Pb2 Se1 Te1 (No. 123) by r2SCAN meta-GGA => mass density 8.791 g/cm^3, mean nearest-neighbour distance 3.365 Å, a-axis length 5.495 Å, c lattice constant 3.884 Å, mean Pb-site bond distance (CN = 8) 3.365 Å
Ag2 Ca2 In7 La1 (No. 166) by rVV10 (remark: doubtful: it includes the strain energy of another functional's geometry) => ΔH_f -0.27 eV atom⁻¹
Ba2 Cd1 O3 (No. 62) by DFT (PBEsol) => ΔH_f -2.17 eV atom⁻¹
Ba2Zn7Sn (P-4m2) by DFT-LDA => density of states within about 0.2 eV of the Fermi energy 0.639 states/eV per atom
Ba2 Fe1 N1 Pt1 (No. 123), at 4 GPa by PBEsol+DMFT => largest paramagnetic-state d-shell local moment at long times 2.806 μ_B, largest equal-time local magnetic moment of any d shell 2.953 μ_B
C14H20AuF12N2O2 (P2/c) by SevenNet-l3i5+D3(BJ) (machine-learned potential) => incompressibility 7 GPa
La1 N2 O1 Ta1 (No. 69), +0.5% isotropic strain within the (100) plane by HSE06 hybrid DFT => a-axis length 7.864 Å, lattice constant b 8.042 Å, c lattice constant 8.284 Å, mass density 9.227 g/cm^3, mean nearest-neighbour distance 2.144 Å, d_min(O–first shell) 2.027 Å
Ni7 Ta1 (No. 187) by mBEEF (remark: doubtful: it includes the strain energy of another functional's geometry) => ΔH_f -0.09 eV atom⁻¹